Simulation summary

ScInAl2N4 (space group P2/m) was studied in PBEsol, where its bulk modulus equals 223 GPa.